Cu$_3$AsS$_3$Se (space group Cm); GGA-PBEsol; density of states within about 0.2 eV of the Fermi energy 0.225 states/eV per atom
Ti$_3$SeTe$_5$ (space group P3m1); rev-vdW-DF2; density of states within about 0.2 eV of the Fermi energy 0.494 states/eV per atom
Sc$_2$Pd$_6$B (space group Fm$\bar{3}$m); SevenNet-0 (machine-learned potential); VRH shear modulus G 30.80 GPa; Hill-averaged Young's modulus 86.51 GPa; elastic constant C$_{11}$ 205.1 GPa; elastic constant C$_{12}$ 124.3 GPa; elastic constant C$_{44}$ 25.65 GPa; Poisson's ratio (Hill) 0.405
IrPTe (space group P21/c); r²SCAN; E$_f$ -0.60 eV/atom
CsCuC$_2$ (space group P4/mmm), using the RbCuC$_2$ cell parameters; HSE; calculated lowest direct band-gap energy E$_{dir}$ 2.727 eV; median optical excitation energy 8.925 eV
Mn$_3$Ni$_2$IrSi$_6$ (space group C2/m); r²SCAN; mass per unit volume 8.027 g/cm³; nearest-neighbor distance averaged over all atoms 2.391 angstrom; lattice parameter a 8.031 angstrom; lattice constant b 5.538 angstrom; lattice parameter c 6.217 angstrom; β angle of the conventional unit cell 105.8 deg
zinc aluminate (ZnAl$_2$O$_4$) (space group P$\bar{4}$2m); GGA-PBEsol; electron effective mass 0.35 m_e
C$_4$H$_5$N$_2$O$_3$P (space group P2$_1$/c), at p = 2 GPa; M05-2X; calculated lowest direct band-gap energy E$_{dir}$ 6.790 eV
CuGeF$_4$ (space group C2/c), at p = 9 GPa; mBJ; magnetic moment per atom 0.17 μB/atom
YCrPd$_6$ (space group P4/mmm); GGA-PBEsol (remark: not the ground state); compression modulus 162 GPa
C$_{18}$H$_{10}$Br$_2$O$_2$S$_2$ (space group P2$_1$/c); r²SCAN+D3(BJ); V/N 11.6 Å^3/atom
PbTiAs$_2$O$_8$ (space group P$\bar{3}$), using the BaTiAs$_2$O$_8$ cell parameters; HSE; calculated E$_{gap}$ 4.37 eV